Calculated properties

crystal, space group, theory, calculated energy gap [eV]
CsAlTiO4, R3m, r2SCAN, 4.88